Calculations on S on O's site next to interstitial H in alpha-quartz SiO2 (space group P3221) (charge +1, atom: S with 1 H at 1.37 Å, 2 Si at 2.17 to 2.19 Å and 1 O at 2.80 Å, part of the defect) with HSE06 ΔSCF on r2SCAN geometries (remark: such values missed their lab check, which had only other elements) yield a ΔE_B(S 2p) relative to S_O (q = 0) of 3.06 eV.

With r2SCAN ΔSCF, we obtain for S-site N next to an interstitial H atom in tungstenite (WS2) (space group P6_3/mmc) (2H polytype, at the measured lattice, charge 0, atom: S with 3 W at 2.40 to 2.42 Å, 3.1 Å from the defect) (remark: such values missed their lab check, which had only other elements) a S 2p XPS chemical shift relative to the defect-free host of -0.04 eV, an initial-state component of the sulfur 2p XPS chemical shift, referenced to the defect-free host of -0.05 eV and a final-state relaxation contribution to the S 2p BE shift from the perfect-lattice value of 0.01 eV.

With HSE06 ΔSCF on r2SCAN geometries, we obtain for a substitutional Al dopant next to a substitutional S dopant in Si-I (charge +1, atom: S with 3 Si at 2.39 Å and 1 Al at 2.49 Å, part of the defect) (remark: such values missed their lab check, which had only other elements; one k-point can split like atoms by about 0.3 eV; less sure, as charge may have moved towards the hole) a ΔE_B(S 2p) relative to S_Si (q = 0) of 1.06 eV.

Calculations on Zn-site Na next to O-site S in zincite (ZnO) (charge +3, atom: S with 2 O at 1.63 Å, 1 Zn at 2.38 Å and 1 Na at 2.65 Å, part of the defect) with r2SCAN ΔSCF (remark: such values missed their lab check, which had only other elements) yield a ΔE_B(S 2p) relative to S_O (q = 0) of 5.02 eV, an initial-state term of ΔE_B(S 2p) (reference: S on the O site, defect charge 0) of 4.76 eV and a S 2p XPS shift due to final-state effects (referenced to sulfur substituting for oxygen in the 0 charge state) of 0.26 eV.

Calculations on S-site O in 2H-MoS2 (space group P6_3/mmc) (2H polytype, at the measured lattice, charge 0, atom: S with 3 Mo at 2.39 to 2.40 Å, 4.1 Å from the defect) with PBEsol ΔSCF on r2SCAN geometries (remark: such values missed their lab check, which had only other elements) yield a S 2p XPS chemical shift relative to the defect-free host of 0.06 eV.